crystal & space group & system & functional & remark & calculated VBM–CBM gap [eV] & observed \\
\hline
BiRhSe & P2$_{1}$3 & - & vdW-DF-cx & - & 0.3 & - \\
PtHf$_{2}$TiSe$_{8}$ & P2/m & - & r2SCAN+D3(BJ) & doubtful: the gap is so narrow that the bands may be crossed or inverted & 0.1 & - \\
(010)-oriented GaInNAs surface & Cm & 7.4 Å thick layer & rev-vdW-DF2 & - & 0.2 & - \\
(10-10)-oriented InCu$_{4}$Mn surface & P6$_{3}$mc & 4.2 Å thick layer & PBEsol+DMFT & - & 0.0 & - \\
Y5NiSe4 & I4/m & - & DFT (PBEsol) & - & 0.0 & - \\
Ni$_{5}$S$_{8}$ & C2/m & - & HSE12s & - & 0.0 & - \\
(10-10)-oriented ZrMgSb$_{2}$ surface & P-3m1 & 3.5 Å thick layer & MS-B86bl & - & 0.0 & - \\
(110)-oriented Ru$_{4}$VSc$_{3}$ surface & P4/mmm & 4.4 Å thick layer & HSE06 hybrid DFT & - & 0.0 & - \\
BaO & - & (10-10)-oriented slab, thickness ~8 Å, Ca replacing the outermost Ba atoms & DFT (PBEsol) & - & 1.6 & - \\
CaSr$_{3}$Ba$_{2}$O$_{6}$ & C2 & - & HSE06 hybrid DFT & doubtful: two programs disagree under PBEsol & 4.2 & - \\
(100)-oriented MnCaCsCl$_{6}$ surface & C2 & 3.5 Å thick layer & HSE06 hybrid DFT & - & 2.3 & - \\
WZnSr$_{2}$O$_{6}$ & I4/m & - & HSE12s & - & 5.0 & - \\
(001)-oriented CrB-type YSi surface & - & 5.7 Å thick layer & HSE06 hybrid DFT & - & 0.0 & bulk YSi (Cmcm): band gap 0 eV (metallic, no gap) \\
(110)-oriented In$_{2}$ScYN$_{4}$ surface & P4mm & 7.0 Å thick layer & HSE06 hybrid DFT & - & 1.5 & - \\
BeZn3Te4 & I-42m & (100) surface, 8.9 Å film & HSE06 hybrid DFT & - & 1.6 & - \\
PbSnMgSe3 & C2 & - & HSEsol & - & 0.7 & - \\
(001)-oriented InAs surface & P4$_{2}$/mnm & 6.5 Å thick layer & PBEsol+D3(BJ) & - & 0.2 & bulk InAs (zincblende, F-43m): band gap 0.36 eV (300 K, direct) \\
Cd$_{4}$Mg$_{2}$S$_{5}$Te & Cm & - & HSE06 hybrid DFT & - & 1.8 & - \\
(010)-oriented Sn$_{3}$ScMg$_{2}$ surface & Cmmm & 7.1 Å thick layer & DFT-LDA & - & 0.0 & - \\
HfTa2Zr3GaBi2 & Amm2 & - & AM05 & - & 0.0 & - \\
KTlCdSiS4 & I222 & - & CAM-B3LYP & - & 6.5 & - \\
ordered Ga$_{0.75}$Al$_{0.125}$In$_{0.125}$As$_{0.875}$Sb$_{0.125}$ & Cm & - & evGW0@r2SCAN & - & 1.2 & - \\
scheelite LuNbO4 & I41/a & (001) surface, 5.4 Å film & HSE06 hybrid DFT & - & 5.9 & - \\
RhPd3As8 & R-3 & (0001) surface, 10.4 Å film & DFT-LDA & - & 0.0 & - \\
MgVRu2 & P4/mmm & - & HSE06 hybrid DFT & - & 0.0 & - \\
Cu$_{2}$TaTi$_{3}$ & P4/mmm & - & HSEsol & - & 0.0 & - \\
(100)-oriented Al$_{2}$Ga$_{3}$P$_{3}$Sb$_{2}$ surface & Imm2 & 4.0 Å thick layer & HISS & - & 2.5 & - \\
(10-10)-oriented NiAs-type NiPo surface & - & 7.2 Å thick layer & HSE06 hybrid DFT & - & 0.0 & - \\
CoMo$_{5}$Ta$_{6}$ & Immm & - & HISS & - & 0.0 & - \\
Al$_{4}$PtNiCo$_{4}$Ir$_{2}$Ti$_{4}$ & I-42m & - & PBEsol+DMFT & - & 0.0 & - \\
Co$_{8}$Ir & I4/mmm & - & BEEF-vdW & - & 0.0 & - \\
MgBa$_{2}$Si$_{2}$O$_{7}$ & P-42$_{1}$m & - & DD-RSH-CAM & - & 8.4 & MgBa2Si2O7 (phase not stated): band gap 7.44 eV (approximate, host of Eu-doped phosphor, photoluminescence excitation) \\